Simulation summary

| Compound | Symmetry | Case | Theory | Theoretical ε(lowest unoccupied) − ε(highest occupied) [eV] |
|---|---|---|---|---|
| monoclinic Pt3S2Se4 | C2/m, #12 | Cl substituting for Se (Cl_Se), 1 in 12 | DFT-LDA | 0.000 |